Computed values

When AgCs₂Cl₇ (I4/mmm, tetragonal) (under uniaxial strain of +0.8% in the [001] direction) is calculated with DFT (r2SCAN), the lowest q = 0 optical phonon frequency ν_opt (minus sign if imaginary) is 36.42 1/cm. We ran DFT (PBEsol) on AuRbC₂ (P4/mmm, tetragonal) and found that its lowest q = 0 optical phonon frequency ν_opt (minus sign if imaginary) is 28.61 1/cm, its one-third of the trace of the high-frequency dielectric tensor is 4.075, its mean long-wavelength refractive index is 2.019 and its signed birefringence (nε − nω) is 0.928.